Computed values

## amorphous gallium zinc oxide with an atomic Ga:Zn ratio of 1:2, Zn atom (bonded to 4 O; 2.59 Å from the defect) at interstitial H (charge -1; as H on metal; nearest metals Zn at 1.7 Å, Zn at 1.7 Å, Zn at 2.6 Å, Ga at 2.7 Å and Zn at 2.7 Å)
r2SCAN meta-GGA results
remark: not checked against measurements; a learned potential made the glass; usually not the lowest form at this charge; without the cell's charged background, about 0.2 eV higher per unit of positive charge; with the core hole its sign may differ
Zn 1s binding energy shift without final-state effects, relative to the Zn average in the defect-free film: 0.27 eV
initial-state contribution to the Zn 1s binding energy shift, referenced to the same atom with no defect present: -0.09 eV

## amorphous In-Zn oxide (In:Zn = 1:3), Zn atom (bonded to 4 O; 2.08 Å from the defect) at an O vacancy (charge +2; the missing O was bonded to 1 In and 3 Zn; nearest metals Zn at 2.1 Å, Zn at 2.1 Å, In at 2.5 Å, Zn at 2.8 Å and In at 3.3 Å)
r2SCAN meta-GGA results
remark: not checked against measurements; a learned potential made the glass; without the cell's charged background, about 0.2 eV higher per unit of positive charge; with the core hole its sign may differ
Zn 1s binding energy shift without final-state effects, relative to the Zn average in the defect-free film: 0.60 eV
initial-state contribution to the Zn 1s binding energy shift, referenced to the same atom with no defect present: 0.25 eV

## amorphous indium zinc oxide with an atomic In:Zn ratio of 1:5, Zn atom (with a share of the trapped electrons; neighbours O at 1.86, 1.92 and 1.93 Å; nearest metal Zn at 2.81 Å; 3.41 Å from the defect) at an O vacancy (charge 0; the missing O was bonded to 4 Zn; nearest metals Zn at 1.6 Å, Zn at 1.7 Å, Zn at 1.8 Å, Zn at 2.0 Å and Zn at 3.4 Å)
r2SCAN meta-GGA results
remark: not checked against measurements; a learned potential made the glass; with the core hole its sign may differ
Zn 1s binding energy shift without final-state effects, relative to the Zn average in the defect-free film: 0.76 eV
initial-state contribution to the Zn 1s binding energy shift, referenced to the same atom with no defect present: 0.47 eV